Zr8Ga4CN3 (P-3m1), neutral N vacancy (site 2 of 2), 48-atom cell, from the pure elements by r2SCAN+rVV10 -> E_form 4.92 eV
CaPd6In6 (C2/m), neutral indium vacancy defect (14-fold site), supercell size: 26 atoms, reference: pure elements by rev-vdW-DF2 (remark: doubtful: it includes the strain energy of another functional's geometry) -> E_form 1.66 eV
Y3Mn2Ge7 (P2/m), neutral germanium vacancy defect (site 2 of 4), supercell size: 24 atoms, reference: pure elements by DFT (PBEsol) (remark: doubtful) -> E_form 2.56 eV
AuCu2Sn3 (R-3c), neutral tin vacancy defect, supercell size: 24 atoms, reference: pure elements by SG4 (remark: doubtful: it includes the strain energy of another functional's geometry) -> E_form 1.99 eV
Ba3As2P (P-62m), neutral hydrogen interstitial defect, supercell size: 36 atoms, reference: pure elements by optB88-vdW (remark: doubtful: it includes the strain energy of another functional's geometry) -> E_form 0.38 eV
ScPtGa (P-6m2), neutral gallium-on-platinum antisite, supercell size: 36 atoms, reference: pure elements by r2SCAN+rVV10 -> E_form 0.76 eV
Ni4Zn (R-3m), neutral Zn vacancy, 35-atom cell, Ni-rich by DFT (r2SCAN) (remark: doubtful) -> E_form 0.60 eV
Sn3Ge3Si8 (R3m), neutral germanium vacancy defect (site 2 of 3), supercell size: 42 atoms, reference: pure elements by r2SCAN+SOC (remark: doubtful: it includes the strain energy of another functional's geometry) -> E_form 1.77 eV